Calculated properties

According to DFT (PBEsol), osmium replacing silver at the pure edge (1/2)⟨110⟩ dislocation in Ag (No. 225) (Burgers vector 1/2⟨110⟩, line along ⟨112⟩, glide plane (111), one defect per 9.9 Å of line) has a shortest interatomic distance to Os at the core of 2.76 Å, a Löwdin charge on Os at the dislocation core of -0.46 e, a distance r from the core center, most stable site of 6.4 Å and a ΔV/V (Voronoi) of its most favorable site in the clean core of -2.1 %.